First-principles data

crystal; system; method; remark; log10 of the reaction probability per collision (250 °C)
bare TiN(100); "reaction Cu(dmap)2 → Cu(dmap)* + dmap* (Cu(dmap)2 = bis(1-dimethylamino-2-propoxo)copper) at a full inhibitor layer of aniline (bound by aniline → C6H6N* + ½ H2; 4.5 per nm²), 1.78 nm² cell, gas at 10 Pa"; transition-state theory on rev-vdW-DF2//r2SCAN+rVV10; "not checked against measurements; a surface atom is drawn up, over an unknown barrier; from a constrained structure, not a true saddle; with estimated vibrations"; -48.4